First-principles data

| formula | symmetry | system | functional | remark | result |
|---|---|---|---|---|---|
| ThHf₂S₆ | P3̄1m, no. 162 | - | r2SCAN+rVV10 | - | bulk modulus 35 GPa |
| CaY₆TcSi₈O₂₈ | P1, no. 1 | - | r²SCAN | - | energy of formation -3.3 eV/atom |
| ErHfN₂ | I4₁/amd, no. 141 | - | r²SCAN | - | shear modulus 171 GPa; Young's modulus 412 GPa |
| CsKAl6O4N4 | C222 | pair: Cs K | PET-MAD, in a cluster expansion on structures that the potential relaxed and DFT didn't | not scaled to DFT | share of antisites at 1000 K by a learned potential's cluster expansion, scaled to DFT 50 %; ordering energy by a learned potential's cluster expansion, scaled to DFT 3 meV per atom |